Computed values

Crystal & Symmetry & Method & Result \\
\hline
Pd3Cu3Ga2 & P-4m2 & DFT-r2SCAN & G-modulus 51 GPa; tensile modulus 138 GPa \\
YPt8 & I4/mmm, tetragonal & DFT-r2SCAN & bulk modulus B 227 GPa \\